Task: estimate the DFT (PBEsol) result for the (0001) intermetallic Cu3Sn surface (P63/mmc, hexagonal) (film thickness 8.6 Å) (remark: doubtful: it includes the strain energy of another functional's geometry).
Answer: surface energy per unit area 1.19 J/m^2

Task: estimate the DFT (PBEsol) result for the (111) surface of bcc Fe (Im-3m) (10.6 Å film) (remark: doubtful: it includes the strain energy of another functional's geometry).
Answer: surface energy per unit area 3.22 J/m^2
Experiment gives Fe (δ, Im-3m) a mean surface energy of 1.91 J/m² (at melting point, in argon, zero creep).

Task: estimate the DFT (PBE) result for the (11-20) WC-type VN surface (P-6m2, hexagonal) (film thickness 4.1 Å).
Answer: surface energy per unit area 3.21 J/m^2

Q: What does DFT (PBEsol) give for the (11-20) intermetallic AuCuSn2 surface (P-3m1, trigonal) (film thickness 4.3 Å) (remark: doubtful: it includes the strain energy of another functional's geometry)?
A: The surface energy per unit area is 0.80 J/m^2.

Q: What does PET-OMat-S (machine-learned potential) give for the (100) intermetallic CoCu surface (C2/m, monoclinic) (film thickness 8.2 Å)?
A: The surface energy per unit area is 1.63 J/m^2.

Q: What does DFT (PBEsol) give for the (001) B1 VC surface (film thickness 16.5 Å)?
A: The surface energy per unit area is 1.48 J/m^2.
In experiments on VC (Fm-3m), the mean surface energy is 1.35 J/m².

Task: estimate the PET-MAD-S 1.6 (machine-learned potential) result for the (010) intermetallic AuCuSn8 surface (C222, orthorhombic) (film thickness 11.8 Å).
Answer: surface energy per unit area 0.36 J/m^2

Q: What does PET-OMat-S (machine-learned potential) give for the (110) intermetallic NbMn2Al surface (Fm-3m, cubic) (film thickness 6.4 Å)?
A: The surface energy per unit area is 2.12 J/m^2.